DFT results

Si(100)-(2×1) surface with one NH$_2$ and one H per dimer (all NH$_2$ on the same side of the dimer row), etch step (*Si)2(*SiH)Si(NH2) + HCl(g) → (*Si)(*SiH)SiCl(NH2) + *SiH (HCl breaking the Si-Si back bond), simulation box with 1.18 nm² in-plane area | r2SCAN+rVV10 (remark: its k-points omit Γ, so the gap may be too wide) | energy of the highest occupied state of the initial slab, referenced to vacuum: -4.53 eV | E$_{LUMO}$ (slab, before reaction, vs. vacuum): -3.02 eV | slab HOMO energy vs. vacuum after reaction, with any gas-phase product removed: -4.66 eV | vacuum-aligned lowest unoccupied level of the product slab, free of gaseous products: -3.01 eV
OH-terminated α-cristobalite SiO$_2$(101) with 4.9 OH nm⁻² as single silanols, reaction O-Ge(OMe)3* + Se(SiMe3)2 → O-Ge(OMe)2(Se(SiMe3))* + SiMe3(OMe) (ligand swap with a co-reactant; following O-H* + Ge(OMe)4 → O-Ge(OMe)3* + MeOH; the grafted Ge is bonded to one O of the surface), simulation box cross-sectional area: 1.63 nm2 | r2SCAN+rVV10 | energy of the slab's highest occupied state with respect to vacuum prior to reaction: -7.39 eV | pre-reaction slab LUMO (vs. vacuum): -1.45 eV | surface-normal dipole of the simulation cell at the TS minus that of the surface before reaction (positive outwards): 0.29 e Å